HSE06 (CP2K, on relaxed structures, arrangements: 3, auxiliary basis: admm-tz2p, cutoff ry: 1400, force limit: 0.025) gives the Pb jump along Si¹⁺→O→Si⁴⁺ at the SiO₂/Si(110) interface (structure A, crossing no. 28, θ(Si–O–Si) = 150°) a reaction energy ΔE for the diffusion step of 0.910 eV. r²SCAN (CP2K, relaxed, arrangements: 2, cutoff ry: 1600, force limit: 0.025) predicts that the Si diffusion step along Si⁰–Si³⁺–O in SiO₂/Si(001) interface model A (entry 1, d(Si–Si) = 2.39 Å, ∠Si–O–Si = 118°) at strain ε = +3.2% has a reaction energy ΔE for the diffusion step of 1.57 eV. HSE06 gives the elementary diffusion step of carbon along O–Si(IV)–O at the SiO₂/Si(110) interface with +4.0% applied strain (model A, around site 8, Si–O–Si bridge angles 129° and 153°) a reaction energy ΔE for the diffusion step of -1.69 eV and a migration energy barrier of 2.29 eV. HSE06 gives Sn migration along O-Si⁴⁺-O in amorphous SiO₂ under +1.5% strain (model E, around site 32, Si-O-Si angles 120° and 133°) a reaction energy ΔE for the diffusion step of 0.500 eV. HSE06 gives Si hopping along CH2(for O)-Si⁴⁺-O at a Si(001)/SiO2 interface, model B (around 19: Si-O-Si 145° and 144°) a reaction energy ΔE for the diffusion step of 1.94 eV. HSE06 predicts that boron diffusion via the Si⁰–Si²⁺–O pathway at the SiO₂/Si(110) interface (model E, entry 30, d(Si–Si) = 2.35 Å, ∠Si–O–Si = 138°, charge q = +1) has a reaction energy ΔE for the diffusion step of -1.20 eV. HSE06 (VASP, on relaxed structures, repeats: 2x1x1) predicts that hydrogen diffusion via Si⁰–Si²⁺–O at the +1.0% strained Si(001)/SiO₂ interface (model A, entry 30, d(Si–Si) = 2.39 Å, ∠Si–O–Si = 141°) for charge q = +1 has a reaction energy ΔE for the diffusion step of 0.170 eV. HSE06 (VASP, on relaxed structures) predicts that O diffusion through the O-Si⁴⁺-O unit at site 1 in a-SiO₂ model B (∠Si-O-Si = 117° and 130°) has a reaction energy ΔE for the diffusion step of -0.08 eV. HSE06 (CP2K, on relaxed structures, arrangements: 3) gives arsenic migrating along Si⁰-Si¹⁺-O at a thick interface between (001)-oriented silicon and SiO₂ (structure G, entry no. 26, 2.33 Å Si-Si bond, 137° Si-O-Si angle) a reaction energy ΔE for the diffusion step of -0.740 eV. r²SCAN (VASP, relaxed, repeats: 2x1x1, spin orbit: False) gives Se migration along the Si⁰-Si²⁺-O path at the Si(001)/SiO₂ interface under -1.5% strain (model B, entry 21, Si-Si bond length 2.35 Å, Si-O-Si bond angle 142°) a reaction energy ΔE for the diffusion step of 2.55 eV. r²SCAN (CP2K, relaxed, force limit: 0.015) gives the Si(110)/SiO₂ interface (model C) with an atom of bismuth migrating along Si³⁺–O–Si⁴⁺ (bridge 5, bridging angle 132°) a reaction energy ΔE for the diffusion step of 0.05 eV. HSE06 (CP2K, on relaxed structures, auxiliary basis: admm-tzp, cutoff ry: 2400, force limit: 0.015, mesh: 1) gives the Na hop via Si2+–O–Si4+ (Si(001)/SiO₂ interface, model A, crossing 15, θ(Si–O–Si) = 142°, q = +1) a reaction energy ΔE for the diffusion step of 1.11 eV. HSE06 (CP2K, on relaxed structures) predicts that P migration along the Si⁰-Si¹⁺-O path at a rough Si(001)/SiO₂ interface (entry 29, Si-Si bond length 2.36 Å, Si-O-Si bond angle 144°) has a reaction energy ΔE for the diffusion step of 0.740 eV.